Calculated properties

hybrid DFT (HSE06) run on monoclinic ordered In0.6Ga0.4Te in No. 12 finished: E_form = -0.30 eV/atom
MS0 run on trigonal Nb6WCN6 in No. 156 (remark: doubtful: it includes the strain energy of another functional's geometry) finished: E_form = -0.99 eV/atom
hybrid DFT (HSE06) run on hexagonal ScAuIn in No. 194 (remark: doubtful: it includes the strain energy of another functional's geometry) finished: E_form = -0.67 eV/atom
DFT (r2SCAN) run on orthorhombic Ga3Al4N3As4 in No. 44 finished: E_form = -0.46 eV/atom
hybrid DFT (HSE06) run on Ta3Mo in Pmma (remark: doubtful: it includes the strain energy of another functional's geometry) finished: E_form = -0.12 eV/atom
DFT-PBEsol run on tetragonal Y2Pd5SiGe in No. 99 finished: E_form = -0.93 eV/atom
MACE-MPA-0 (machine-learned potential) run on Pb5Sn3S4Se4 in Pmm2 finished: E_form = -0.50 eV/atom
DFT (r2SCAN) run on Ca2Ni2GaC in Immm finished: E_form = -0.38 eV/atom
DFT (LDA) run on rhombohedral ordered PbSnSe0.5Te1.5 in No. 160 finished: E_form = -0.34 eV/atom
N12 run on Sc3RhGaAl2Ge2 in Amm2 (remark: doubtful: it includes the strain energy of another functional's geometry) finished: E_form = -0.91 eV/atom
DFT-PBEsol run on tetragonal Ba6In4O10TeSe in No. 139 finished: E_form = -2.13 eV/atom
SCAN run on monoclinic ordered Al0.625In0.375Sb0.5As0.5 in No. 8 (remark: doubtful: it includes the strain energy of another functional's geometry) finished: E_form = -0.15 eV/atom
DFT (r2SCAN) run on orthorhombic ordered PbTe0.5Se0.5 in No. 47 finished: E_form = -0.58 eV/atom
SevenNet-0 (machine-learned potential) run on tetragonal RbAgI2 in No. 119 finished: E_form = -1.01 eV/atom
PET-MAD-S 1.6 (machine-learned potential) run on orthorhombic BaZn2Al4Ga in No. 71 finished: E_form = -0.19 eV/atom
hybrid DFT (HSE06) run on orthorhombic HfTi2O in No. 65 (remark: doubtful: it includes the strain energy of another functional's geometry) finished: E_form = -1.50 eV/atom